Calculated properties

compound & case & functional & remark & energy of the initial state relative to the neutral site alone and H2S in the gas [eV] & energy of the transition state relative to the neutral site alone and H2S in the gas [eV] & energy of the final state relative to the neutral site alone and H2S in the gas [eV] \\
\hline
a regular Si-O bond near the interface of amorphous SiO2 on amorphous InGaZnO4 & 0.4 Å into the amorphous InGaZnO4 from interface 1, total charge 0, reaction: Si-O + H2S → Si-SH + H-O & DFT-HSE06 & one path at one site in one model; not checked against measurements & 1.20 & 4.76 & 2.58 \\
a regular Si-Si bond near the interface of nitrided SiO2 on Si(001) & 1.2 Å into the Si from interface 1, total charge 0, reaction: Si-Si + H2S → Si-SH + H-Si & DFT-r2SCAN & one path at one site in one model; not checked against measurements & -0.05 & 1.81 & 0.85 \\